Computed values

When the gas-phase reaction B(OtBu)3 + NH3 → B(NH2)(OtBu)2 + tBuOH is calculated with transition-state theory on ωB97M-V//PBE0-D3(BJ) (remark: not checked against measurements; the barrier from the reactants' complex may be much higher), the log10 of the pseudo-first-order rate constant in s⁻¹ at 100 Pa of co-reactant and 200 °C is -10.6, the log10 of the pseudo-first-order rate constant in s⁻¹ at 100 Pa of co-reactant and 300 °C is -8.4 and the log10 of the pseudo-first-order rate constant in s⁻¹ at 100 Pa of co-reactant and 400 °C is -6.8.

We ran harmonic transition-state theory on optB88-vdW//rev-vdW-DF2 on the reaction Mo(C2H5)F3* → MoF3* + C2H5* on Mo(110) (remark: the same calculation in rev-vdW-DF2 missed its lab check on barriers) and found that its log10 k_fwd (s⁻¹) at 200 °C is 8.3, its log10 k_fwd (s⁻¹) at 300 °C is 9.1, its log10 k_fwd (s⁻¹) at 400 °C is 9.8 and its log10 of the reverse rate constant in s⁻¹ at 300 °C, per site at unit coverages is 7.3.